Computed values

When NaGd<sub>4</sub>S<sub>5</sub> (No. 87) is calculated with r2SCAN meta-GGA, the mass per unit volume is 6.14 g cm⁻³, the energy relative to competing phases is 5 meV atom⁻¹, the cohesive energy is 5.39 eV per atom and the electronic DOS g(E<sub>F</sub>) is 0.35 per eV per atom.
We ran r2SCAN meta-GGA on PbLa<sub>2</sub>O<sub>2</sub> (No. 139) and found that its mass per unit volume is 7.06 g cm⁻³, its energy relative to competing phases is -48 meV atom⁻¹, its cohesive energy is 6.03 eV per atom and its electronic DOS g(E<sub>F</sub>) is 0.29 per eV per atom.